Calculated properties

Sc5LuN6 (space group P-3m1) | BEEF-vdW | mean atomic volume: 11.9 Å³/atom
W4Nb2TaMo (space group C2/m) | r²SCAN+SOC | calculated band gap: 0.00 eV
Rh6Sc2B (space group Fm-3m) | DFT (PBEsol) | electronic DOS in a window of about ±0.2 eV centered on the Fermi energy: 0.605 states/eV per atom | G_VRH: 103.5 GPa | Young's modulus (Voigt–Reuss–Hill average): 268.5 GPa | C11: 339.9 GPa | C12: 161.0 GPa | C44: 114.1 GPa
VRbBr6 (space group C2/m) | PET-OMat-S (machine-learned potential) | lowest Γ-point phonon frequency excluding acoustic modes (imaginary reported as negative): 21.66 cm-1
MgS2 (space group Pnnm) | SCAN0 | calculated band gap: 4.06 eV
LaPtGe3 (space group I4mm), -1.5% uniaxial strain along [001] | MACE-MPA-0 (machine-learned potential) (remark: without LO-TO splitting) | ω_max(Γ): 223 cm-1
Ge9C (space group R3m), +1.6% uniaxial strain along [0001] | DFT (PBEsol) (remark: without LO-TO splitting) | ω_max(Γ): 606 cm-1
NaGeP (space group P3m1) | QSGW | calculated smallest valence-to-conduction band gap at the same k-point: 2.726 eV
ScYLi2S4 (space group P2/m) | EV93 | harmonic mean of the directional hole effective masses: 0.873 m_e
ZnGeAs2 (space group P-4m2) | hybrid DFT (HSE06) (remark: doubtful) | calculated band gap: 0.25 eV; vs experiment: ZnGeAs2 (I-42d): band gap 1.15 eV
SnAl2Se (space group I-42d), +3% biaxial strain in the (110) plane, other dimensions held | GW (G0W0 from HSE06) | calculated band gap: 1.45 eV
Cd3Zn2Se2Te3 (space group R3m), -1.5% biaxial strain in the (0001) plane | LMBJ | calculated band gap: 1.43 eV